Crystal; Symmetry; Case; Functional; Result
Cd2Hg2ZnSe5; I-4m2, No. 119; +2% [001] uniaxial strain, lateral dimensions fixed; HSE06; "nearest-neighbor distance averaged over all atoms 2.631 Å; shortest Zn–neighbor distance in the first coordination shell 2.526 Å; longest Zn bond length in the first coordination shell 2.526 Å"
La2CuO4; I4/mmm; on the lattice of Gd2CuO4; PBEsol; "nearest-neighbor distance averaged over all atoms 2.134 Å; average nearest-neighbor distance at the 4-coordinate La site 2.288 Å"
GeSb2Te4; R3m, No. 160; +2.4% [11-20] uniaxial strain, lateral dimensions fixed; rev-vdW-DF2; "nearest-neighbor distance averaged over all atoms 2.990 Å; shortest Sb–neighbor distance in the first coordination shell 3.012 Å; longest Sb bond length in the first coordination shell 3.207 Å"
Pb4SnS3Se2; I4/mmm; +3.6% biaxial strain in the (110) plane, other dimensions held; r2SCAN; "nearest-neighbor distance averaged over all atoms 2.951 Å; shortest Sn–neighbor distance in the first coordination shell 3.012 Å; longest Sn bond length in the first coordination shell 3.127 Å"
chalcopyrite AgGaS2; I-42d, No. 122; +3% [100] uniaxial strain, lateral dimensions fixed; HSE06; "nearest-neighbor distance averaged over all atoms 2.379 Å; shortest Ga–neighbor distance in the first coordination shell 2.303 Å; longest Ga bond length in the first coordination shell 2.308 Å"
PbFBr; -; freestanding sheet; HSE06; "nearest-neighbor distance averaged over all atoms 2.757 Å; vertical distance between the top and bottom atoms 5.737 Å; lattice parameter along the a axis 4.082 Å; average nearest-neighbor distance at the 8-coordinate Br site 3.355 Å"
CsRbLa2O4; P-6m2, No. 187; -3% [1-100] uniaxial strain, lateral dimensions fixed; HSE06; "nearest-neighbor distance averaged over all atoms 2.569 Å; shortest O–neighbor distance in the first coordination shell 2.422 Å; longest O bond length in the first coordination shell 2.453 Å"
BaCo2Sn2; I4/mmm, No. 139; same cell size and shape as BaCo2Ge2; PBEsol; "nearest-neighbor distance averaged over all atoms 2.575 Å; average nearest-neighbor distance at the 4-coordinate Sn site 2.409 Å"